{"formula": "In₅MnRh₆", "sg": "Cmmm", "xc": "BEEF-vdW", "magnetic moment per atom [μB/atom]": 0.4}
{"formula": "InPu₂Rh₂", "sg": "P4/mbm", "case": "(100) surface plane, 3.7 Å film", "xc": "DFT (PBEsol)", "magnetic moment per atom [μB/atom]": 2.1}
{"formula": "Fe₂RuSn₃", "sg": "Imma", "xc": "DFT (PBEsol)", "magnetic moment per atom [μB/atom]": 0.6}
{"formula": "stannite Cu₂FeS₄Sn", "case": "(100) surface plane, 10.8 Å film", "xc": "DFT-LDA", "remark": "not the ground state", "magnetic moment per atom [μB/atom]": 0.4}
{"formula": "MoS₁₂WY₅", "sg": "C2", "xc": "MVS", "remark": "doubtful: a missing or small moment may come from starting with too little spin, or none", "magnetic moment per atom [μB/atom]": 0.1}
{"formula": "AgDySi", "sg": "P6̄2m", "xc": "DFT (PBEsol)", "magnetic moment per atom [μB/atom]": 1.6}
{"formula": "B2 CoTi", "xc": "MS-PBEl", "magnetic moment per atom [μB/atom]": 0.5}
{"formula": "FeNbSe₂", "sg": "P2₁/c", "case": "free-standing 2D crystal, 2 layers", "xc": "r2SCAN+D3(BJ)", "magnetic moment per atom [μB/atom]": 0.5}
{"formula": "CoPdSi", "sg": "P4/nmm", "case": "(100) surface plane, 3.5 Å film", "xc": "DFT (PBEsol)", "magnetic moment per atom [μB/atom]": 0.3}
{"formula": "Co₂FePt", "case": "film with its surfaces parallel to the (100) planes, about 7 Å thick", "xc": "r2SCAN meta-GGA", "magnetic moment per atom [μB/atom]": 1.8}
{"formula": "LaMg₂Zn₂", "case": "film with its surfaces parallel to the (100) planes, about 9 Å thick (on the ordered crystal's own axes), with Ce for the outermost La", "xc": "HISS", "magnetic moment per atom [μB/atom]": 0.2}
{"formula": "CoNi₂Pt", "sg": "I4/mmm", "xc": "r2SCAN meta-GGA", "magnetic moment per atom [μB/atom]": 1.0}